DFT results

At the transition-state theory on r2SCAN+rVV10 with RPBE's prefactor level, a single Sn adatom at an A step (with a square microfacet) of Co(0001) (remark: this method missed its lab check on barriers) shows a rate constant k(25 °C) per path for hops along the step's lower edge of 7.5e+08 s⁻¹, a rate constant k(100 °C) per path for hops along the step's lower edge of 3.6e+09 s⁻¹, a rate constant k(250 °C) per path for hops along the step's lower edge of 2.1e+10 s⁻¹ and a rate constant k(400 °C) per path for hops along the step's lower edge of 5.6e+10 s⁻¹. At the transition-state theory on RPBE with r2SCAN+rVV10's prefactor level, a single Mn adatom at an A step (with a square microfacet) of Ag(111) (remark: the same calculation in r2SCAN+rVV10 missed its lab check on barriers; the adatom is metastable, as it's lower once it enters or rearranges the surface) shows a rate constant k(25 °C) per path for hops along the step's lower edge of 3.3e+07 s⁻¹, a rate constant k(100 °C) per path for hops along the step's lower edge of 3.4e+08 s⁻¹, a rate constant k(250 °C) per path for hops along the step's lower edge of 4.8e+09 s⁻¹ and a rate constant k(400 °C) per path for hops along the step's lower edge of 2.1e+10 s⁻¹. According to transition-state theory on r2SCAN+rVV10, a single Ta adatom at a close-packed step of Pt(100) (remark: this method missed its lab check on barriers; the adatom is metastable, as it's lower once it enters or rearranges the surface) has a rate constant k(25 °C) per path for hops along the step's lower edge of 9.3e-07 s⁻¹, a rate constant k(100 °C) per path for hops along the step's lower edge of 0.0051 s⁻¹, a rate constant k(250 °C) per path for hops along the step's lower edge of 92 s⁻¹ and a rate constant k(400 °C) per path for hops along the step's lower edge of 21000 s⁻¹. According to transition-state theory on PBEsol with r2SCAN+rVV10's prefactor, a single In adatom at a B step (with a triangular microfacet) of Au(111) (remark: the same calculation in r2SCAN+rVV10 missed its lab check on barriers) has a rate constant k(25 °C) per path for hops along the step's lower edge of 2.1e+08 s⁻¹, a rate constant k(100 °C) per path for hops along the step's lower edge of 1.2e+09 s⁻¹, a rate constant k(250 °C) per path for hops along the step's lower edge of 9.4e+09 s⁻¹ and a rate constant k(400 °C) per path for hops along the step's lower edge of 2.9e+10 s⁻¹. According to transition-state theory on RPBE with r2SCAN+rVV10's prefactor, a single Co adatom at a triangular-microfacet step edge (B step) on the (0001) face of Mg (remark: the same calculation in r2SCAN+rVV10 missed its lab check on barriers; the adatom is metastable, as it's lower once it enters or rearranges the surface) has a rate constant k(25 °C) per path for hops along the step's lower edge of 1.4e+08 s⁻¹, a rate constant k(100 °C) per path for hops along the step's lower edge of 9.3e+08 s⁻¹, a rate constant k(250 °C) per path for hops along the step's lower edge of 8.1e+09 s⁻¹ and a rate constant k(400 °C) per path for hops along the step's lower edge of 2.7e+10 s⁻¹. According to transition-state theory on PBEsol with r2SCAN+rVV10's prefactor, a single Cr adatom at an A step (with a square microfacet) of Ir(111) (remark: the same calculation in r2SCAN+rVV10 missed its lab check on barriers) has a rate constant k(25 °C) per path for hops along the step's lower edge of 0.79 s⁻¹, a rate constant k(100 °C) per path for hops along the step's lower edge of 310 s⁻¹, a rate constant k(250 °C) per path for hops along the step's lower edge of 280000 s⁻¹ and a rate constant k(400 °C) per path for hops along the step's lower edge of 1.2e+07 s⁻¹. At the transition-state theory on r2SCAN+rVV10 level, a single Cu adatom at a triangular-microfacet step edge (B step) on the (0001) face of Os (remark: this method missed its lab check on barriers) shows a rate constant k(25 °C) per path for hops along the step's lower edge of 5400 s⁻¹, a rate constant k(100 °C) per path for hops along the step's lower edge of 280000 s⁻¹, a rate constant k(250 °C) per path for hops along the step's lower edge of 2.5e+07 s⁻¹ and a rate constant k(400 °C) per path for hops along the step's lower edge of 3e+08 s⁻¹. According to transition-state theory on r2SCAN+rVV10 with PBEsol's prefactor, Fe adatom at a close-packed Nb(110) step (remark: this method missed its lab check on barriers; the adatom is metastable, as it's lower once it enters or rearranges the surface; the slab's magnetism may be an artefact) has a rate constant k(25 °C) per path for hops along the step's lower edge of 1.6e+06 s⁻¹, a rate constant k(100 °C) per path for hops along the step's lower edge of 2.9e+07 s⁻¹, a rate constant k(250 °C) per path for hops along the step's lower edge of 7.7e+08 s⁻¹ and a rate constant k(400 °C) per path for hops along the step's lower edge of 4.8e+09 s⁻¹. According to transition-state theory on RPBE with r2SCAN+rVV10's prefactor, a single Ta adatom at a triangular-microfacet step edge (B step) on the (0001) face of Re (remark: the same calculation in r2SCAN+rVV10 missed its lab check on barriers) has a rate constant k(25 °C) per path for hops along the step's lower edge of 3.7e+06 s⁻¹, a rate constant k(100 °C) per path for hops along the step's lower edge of 5.2e+07 s⁻¹, a rate constant k(250 °C) per path for hops along the step's lower edge of 1.1e+09 s⁻¹ and a rate constant k(400 °C) per path for hops along the step's lower edge of 5.6e+09 s⁻¹. According to transition-state theory on r2SCAN+rVV10 with PBEsol's prefactor, a single W adatom at an A step (with a square microfacet) of Rh(111) (remark: this method missed its lab check on barriers; the adatom is metastable, as it's lower once it enters or rearranges the surface; the slab's magnetism may be an artefact) has a rate constant k(25 °C) per path for hops along the step's lower edge of 0.0020 s⁻¹, a rate constant k(100 °C) per path for hops along the step's lower edge of 2.2 s⁻¹, a rate constant k(250 °C) per path for hops along the step's lower edge of 6700 s⁻¹ and a rate constant k(400 °C) per path for hops along the step's lower edge of 570000 s⁻¹. At the transition-state theory on r2SCAN+rVV10 level, a single Fe adatom at a triangular-microfacet step edge (B step) on the (111) face of Cu (remark: this method missed its lab check on barriers) shows a rate constant k(25 °C) per path for hops along the step's lower edge of 150000 s⁻¹, a rate constant k(100 °C) per path for hops along the step's lower edge of 4.4e+06 s⁻¹, a rate constant k(250 °C) per path for hops along the step's lower edge of 2.1e+08 s⁻¹ and a rate constant k(400 °C) per path for hops along the step's lower edge of 1.8e+09 s⁻¹. According to transition-state theory on r2SCAN+rVV10 with PBEsol's prefactor, one adsorbed Pd atom at a close-packed step edge of Pd(100) (remark: this method missed its lab check on barriers; the slab's magnetism may be an artefact) has a rate constant k(25 °C) per path for hops along the step's lower edge of 16000 s⁻¹, a rate constant k(100 °C) per path for hops along the step's lower edge of 740000 s⁻¹, a rate constant k(250 °C) per path for hops along the step's lower edge of 6.1e+07 s⁻¹ and a rate constant k(400 °C) per path for hops along the step's lower edge of 7e+08 s⁻¹. According to transition-state theory on r2SCAN+rVV10 with PBEsol's prefactor, a single Fe adatom at a B step (with a triangular microfacet) of Ti(0001) (remark: this method missed its lab check on barriers; the adatom is metastable, as it's lower once it enters or rearranges the surface; functionals disagree on its spin; the prefactor is assumed, and may be tenfold off) has a rate constant k(25 °C) per path for hops along the step's lower edge of 1.5e+10 s⁻¹ and a rate constant k(100 °C) per path for hops along the step's lower edge of 4.3e+10 s⁻¹.